HSE06 gives tetragonal CdHgMgTe₃ [I4mm] (at 1 GPa) a calculated electronic band gap of 0.00 eV.
PBEsol predicts that trigonal CaMg₅As₄ [P3̄m1] (+1% (0001) biaxial strain) has an average volume per atom of 22.3 A^3/atom.
DSH predicts that hexagonal ZrS₂ [P6₃mc] (+1% (0001) biaxial strain) has a calculated electronic band gap of 2.14 eV. When unstrained ZrS2 (P-3m1) is measured, the band gap is 1.82 eV.
r2SCAN predicts that tetragonal RuPt₃ [P4/nmm] (at 5 GPa) has a volume change of -1.670 %.
HSE06 gives trigonal Ga₂AlBP₃Sb [P3m1] (+1.5% (0001) biaxial strain) a calculated electronic band gap of 0.00 eV.
PBEsol predicts that hexagonal VTi₂C₂ [P6₃/mmc] (constrained to the HfTi₂C₂ lattice) has a calculated electronic band gap of 0.00 eV.
MACE-MPA-0 (machine-learned potential) predicts that Ni2AuAl4 [R-3m] has a C44 of 42.37 GPa, a ν_VRH of 0.347, a polycrystalline longitudinal elastic wave velocity vl of 4.865 km/s, a transverse sound velocity vt of the polycrystalline aggregate of 2.356 km/s and a Debye temperature from elastic wave velocities of 312.6 K.
r2SCAN predicts that tetragonal Sc₄WMn₅ [P4/mmm] (moments aligned ferromagnetically) (remark: doubtful) has an average volume per atom of 18.2 A^3/atom.